Simulation summary

In experiments on KSc(SO4)2 (phase not stated), the refractive index is 1.528 (single crystal, at 589 nm, in the basal plane, crystals regarded as uniaxial positive). Within r²SCAN shifted to the HSE06 gap, KSc(SO4)2 (space group C2/m, no. 12) is found to have a refractive index at 589 nm (along b) of 1.58, a refractive index at 589 nm (at 33° from a) of 1.59 and a refractive index at 589 nm (at 37° from c) of 1.60.

Within r²SCAN, AgAl4 (space group Immm, no. 71) is found to have a reflectance (450 nm) of 81 %, a reflectance (550 nm) of 80 %, a reflectance (633 nm) of 79 % and a reflectance (650 nm) of 80 %.

Ca5Pd2Si (space group I4/mcm, no. 140) was studied in r²SCAN, where its bulk modulus equals 42 GPa.

YMgPd4Sn2 (space group R-3m) was studied in r²SCAN, where its volume equals 18.1 Å³ per atom.

Within r²SCAN, Y5NiAg4 (space group P4/mmm) is found to have a plasma frequency of 4.79 eV, a rms Fermi velocity of 5.62 ×10⁵ m/s, a resistivity times mean free path of 12.5 ×10⁻¹⁶ Ω m², a lowest plasma frequency of 4.53 eV, a highest plasma frequency of 4.91 eV and a resistivity times mean free path along best axis of 11.5 ×10⁻¹⁶ Ω m².

Within r²SCAN+rVV10, C12H10BrNO (space group P-1) is found to have a distance to the next valence band of 0.00 eV.

Within r²SCAN, LiAmTiO4 (space group P4/nmm, no. 129) is found to have a states at Fermi level with spin-orbit coupling of 0.22 per eV per atom.

Within r²SCAN+rVV10, Zn4MnTe4Se (space group I-4, no. 82) is found to have an electrons per atom (filled shells, Te 5p) of 5.0, a band centre from the valence band top (filled shells, Te 5p) of -2.33 eV, an electrons per atom (filled shells, Se 4p) of 5.1 and a band centre from the valence band top (filled shells, Se 4p) of -2.99 eV.

Within r²SCAN, SmHoY2N4 (space group P2/m, no. 10) (remark: 4f levels left out) is found to have an energy above hull of 13 meV/atom and a density of 7.63 g/cm³.

Within r²SCAN, La2YGe2 (space group P4/mbm, no. 127) is found to have a log moment slope with log volume of 0.11 and a hydrostatic bulk modulus of 62.6 GPa.

Ti3Co4In (space group R-3m) was studied in r²SCAN, where its colour CIELAB (L*) equals 79, its colour CIELAB (a*) equals 1, its colour CIELAB (b*) equals -1 and its colour CIELAB (C*) equals 2.

Within r²SCAN, Ni2B (space group P-1, no. 2) is found to have a mean Bader charge (Ni) of 0.12 e and a mean Bader charge (B) of -0.24 e.

Within r²SCAN+rVV10, RaPbF4 (space group P4/nmm, no. 129) is found to have a mean electron effective mass of 0.63 electron masses.

Sc2Hf2Sn2C (space group I4/mmm, no. 139) was studied in r²SCAN, where its states at the Fermi level equals 0.71 per eV per atom.

Co3CdN (space group Pm-3m, no. 221) was studied in r²SCAN, where its colour CIELAB (L*) equals 73, its colour CIELAB (a*) equals 6, its colour CIELAB (b*) equals 12 and its colour CIELAB (C*) equals 13.

CsPbYBr6 (space group P312) was studied in r²SCAN+rVV10, where its nearest neighbours (Y–Br) equals 2.80 Å, its nearest neighbours (Pb–Br) equals 3.02 Å and its nearest neighbours (Cs–Br) equals 3.55 Å.